According to PBEsol, Rb2AgRhH6 (P-3m1, No. 164) (-4.5% biaxial strain in the (0001) plane, other dimensions held) has a total (electronic + ionic) dielectric constant of 8. According to PBEsol, SrSb2SnO6 (R3, No. 146) (+4.5% uniaxial strain along [0001]) has a total (electronic + ionic) dielectric constant of 8. According to r2SCAN, ordered In0.25Ga0.75P (P3m1, No. 156) (-3.6% biaxial strain in the (10-10) plane, other dimensions held) (remark: doubtful) has a total (electronic + ionic) dielectric constant of 11. At the r2SCAN level, NaLiCdO2 (P3m1, No. 156) shows a total (electronic + ionic) dielectric constant of 10.